Simulation summary

| Crystal | Space group | Case | Functional | Result |
|---|---|---|---|---|
| CoAg2Cu2 | I4/mmm | (001) surface, 9.0 Å film | r²SCAN | WF 4.4 eV |
| Fe3Co4 | - | (001) surface slab, about 10 Å thick ({100} on the underlying cubic axes), with Mn for the outermost Co | HISS | electronic DOS in a window of about ±0.2 eV centered on the Fermi energy 0.223 states/eV per atom; spin polarisation near the Fermi level -5.22 %; largest on-site spin moment 4.090 μB |
| rhombohedral BFO | R3c, #161 | Li-for-Bi substitution, 1 in 8 | GGA-PBEsol | total magnetic moment per cell 2 μB; largest on-site spin moment 3.461 μB |
| LiReO3 | R3c | (11-20) surface, 10.1 Å film | HSE12 | computed band-gap energy 0.0 eV |